DFT results

rev-vdW-DF2//r2SCAN+rVV10 run on gaseous InCl3 (remark: only r2SCAN+rVV10 has a lab check's verdict) finished: ΔE for 2 monomers → dimer, per dimer = -1.16 eV